pristine (010) facet of Pnma NiSi (smallest lattice constant b), surface Ni atom (bonded to 4 Si, and to N and Co of the adsorbate; level with the adsorbate-free surface's top heavy atom) beside intact adsorbed Co(CO)3(NO), coverage 0.89 × 10¹⁴ cm⁻² by r2SCAN on r2SCAN+rVV10 geometries (remark: the thin slab distorts; the surface is metastable, as it has a lower form; partly dissociated, with a bond stretched by over 18%; a bond of the surface opens) → Bader charge on Ni in the ground state -0.28 e, final-state Bader charge of Ni, including the core-hole charge 0.06 e